* first transition state in the aqueous cleavage of the Ge-Ge bond of Ge(OGeH3)3-GeH3 (a cluster model of germanium under its native oxide) by HF, 3 further explicit waters, etchant at 1 mol/L, associative path; at this point: Ge-F forms and 2 H transfers: B3LYP-D4/C-PCM Ge–Ge(leaving group) distance 2.425 Å, magnitude of the imaginary frequency ν‡ 530 cm-1, length of the partially formed Ge-F bond 2.664 Å, attack angle relative to the bond to the leaving group 71 °
* the third transition state in the aqueous cleavage of the Ge-Ge bond of Ge(OH)2-Ge on an edge of a ten-atom cage cut from germanium and capped with H, as on a (100) face (a cluster model of germanium) by F⁻, 3 further explicit waters, etchant at 1 mol/L, associative path; at this point: H transfer: B3LYP-D4/C-PCM Ge–Ge(leaving group) distance 4.130 Å, magnitude of the imaginary frequency ν‡ 1384 cm-1
* second transition state in the aqueous oxidation of the Ge-Ge bond of GeH(GeH3)(OH)-GeH3 (a cluster model of germanium) by H2O2 with HF, 3 further explicit waters, etchant at 1 mol/L, its parts already together, multistep oxidation; at this point: Ge-O forms, Ge-Ge breaks, O-O breaks and H transfer: B3LYP-D4/C-PCM Ge–Ge(leaving group) distance 2.546 Å, magnitude of the imaginary frequency ν‡ 508 cm-1
* intermediate in the aqueous cleavage of the Ge-Ge bond of GeH2(GeH3)-GeH3 (a cluster model of germanium) by HF2⁻, no further explicit waters, etchant at 1 mol/L, direct path with no adduct; at this point: with the bond broken and a new group on the center: B3LYP-D4/C-PCM Ge–Ge(leaving group) distance 3.825 Å, interatomic distance between Ge and F in the new bond 1.843 Å, new bond–leaving group bond angle 168 °